In the lab, RuAsS (P21/c) shows a density of 7.08 g/cm³ (arsenopyrite type, 298 K, X-ray density).
Task: estimate the r²SCAN+rVV10 result for arsenopyrite-type RuAsS.
Answer: density 7.15 g/cm³, energy above competing phases -17 meV/atom and cohesive energy 4.90 eV/atom

Task: estimate the optB86b-vdW result for SrCu (No. 194).
Answer: density 4.14 g/cm³, energy above competing phases -24 meV/atom and states at Fermi level 0.54 per eV per atom

Task: estimate the r²SCAN+rVV10 result for Pd$_{7}$Se$_{2}$ (No. 14).
Answer: density 10.70 g/cm³, energy above competing phases 13 meV/atom, cohesive energy 4.24 eV/atom and states at Fermi level 0.46 per eV per atom

Task: estimate the DFT (r2SCAN) result for double perovskite Ba$_{2}$YSbO$_{6}$ (No. 225).
Answer: density 6.44 g/cm³, energy above competing phases -110 meV/atom and cohesive energy 5.73 eV/atom

In the lab, HgIn2S4 (Fd-3m) shows a density of 5.79 g/cm³ (spinel).
Q: What does r²SCAN+rVV10 give for HgIn2S4 (Fd-3m)?
A: The density is 5.74 g/cm³, the energy above competing phases is -32 meV/atom and the cohesive energy is 3.26 eV/atom.

Experimentally, Na2GeSe3 (monoclinic, second modification) has a density of 3.72 g/cm³ (calculated from lattice parameters, X-ray).
Task: estimate the r²SCAN+rVV10 result for Na$_{2}$GeSe$_{3}$ (No. 14).
Answer: density 3.80 g/cm³, energy above competing phases -7 meV/atom and cohesive energy 3.30 eV/atom

Task: estimate the DFT (r2SCAN) result for Ti$_{4}$NiSi$_{4}$ (No. 62).
Answer: density 4.79 g/cm³, energy above competing phases 27 meV/atom, cohesive energy 5.47 eV/atom and states at Fermi level 0.56 per eV per atom

Q: What does DFT (r2SCAN) give for LiCaBi (No. 62)?
A: The density is 5.44 g/cm³, the energy above competing phases is -79 meV/atom and the cohesive energy is 2.95 eV/atom.

Task: estimate the r²SCAN+rVV10 result for HgSnAs$_{2}$ (No. 115).
Answer: density 6.94 g/cm³, energy above competing phases 40 meV/atom, cohesive energy 2.60 eV/atom and states at Fermi level 0.05 per eV per atom

Task: estimate the r²SCAN+rVV10 result for Mg$_{4}$Mo$_{2}$O$_{9}$ (No. 15).
Answer: density 4.56 g/cm³, energy above competing phases 77 meV/atom and cohesive energy 5.59 eV/atom

Q: What does r²SCAN+rVV10 give for K$_{2}$PdF$_{5}$ (No. 63)?
A: The density is 3.35 g/cm³, the energy above competing phases is 36 meV/atom and the cohesive energy is 3.69 eV/atom.

Q: What does r²SCAN+rVV10 give for BiGaSe (No. 62)?
A: The density is 7.16 g/cm³ and the cohesive energy is 3.17 eV/atom.

Task: estimate the r²SCAN+rVV10 result for La$_{16}$Cu$_{15}$CdSb$_{32}$ (No. 121) (nonmagnetic calculation).
Answer: density 7.48 g/cm³, cohesive energy 4.29 eV/atom and states at Fermi level 0.289 per eV per atom

Task: estimate the r²SCAN+rVV10 result for Na$_{2}$AgAl$_{3}$(P$_{2}$S$_{6}$)$_{3}$ (No. 5).
Answer: density 2.69 g/cm³, energy above competing phases 11 meV/atom and cohesive energy 3.78 eV/atom

Task: estimate the r²SCAN+rVV10 result for Ca$_{3}$Te$_{2}$Se (No. 164).
Answer: density 4.22 g/cm³, energy above competing phases 18 meV/atom and cohesive energy 4.44 eV/atom

Q: What does DFT (r2SCAN) give for Ba2MgO3 (C2/c)?
A: The density is 5.43 g/cm³, the energy above competing phases is 31 meV/atom and the cohesive energy is 5.18 eV/atom.

Q: What does r²SCAN+D4 give for Zn$_{8}$SbP$_{7}$Se$_{8}$S$_{16}$ (No. 8)?
A: The density is 3.89 g/cm³ and the energy above competing phases is 61 meV/atom.

Q: What does DFT (r2SCAN) give for CoNb$_{4}$Se$_{8}$ (No. 194)?
A: The density is 6.63 g/cm³, the energy above competing phases is -9 meV/atom, the cohesive energy is 4.85 eV/atom and the states at Fermi level is 0.31 per eV per atom.

Task: estimate the r²SCAN+U result for CaCo$_{2}$O$_{4}$ (No. 59).
Answer: density 4.93 g/cm³ and energy above competing phases -36 meV/atom

Task: estimate the DFT (r2SCAN) result for Ba2Sb2O7 (Cmcm).
Answer: density 6.31 g/cm³, energy above competing phases 115 meV/atom, cohesive energy 4.79 eV/atom and states at Fermi level 0.15 per eV per atom

Q: What does DFT (r2SCAN) give for ordered Sc$_{4.5}$Al$_{1.5}$N (No. 164)?
A: The density is 3.29 g/cm³, the energy above competing phases is 35 meV/atom, the cohesive energy is 4.94 eV/atom and the states at Fermi level is 0.75 per eV per atom.

Q: What does r²SCAN+rVV10 give for Cu2Ga2Te3S (C2)?
A: The density is 5.76 g/cm³, the energy above competing phases is 29 meV/atom and the cohesive energy is 3.50 eV/atom.

Task: estimate the DFT (r2SCAN) result for Y$_{11}$NbF$_{36}$ (No. 1).
Answer: density 5.30 g/cm³, energy above competing phases 53 meV/atom and cohesive energy 6.06 eV/atom

Task: estimate the DFT (r2SCAN) result for Ba$_{3}$Ni (No. 65).
Answer: density 3.96 g/cm³, cohesive energy 2.61 eV/atom and states at Fermi level 0.81 per eV per atom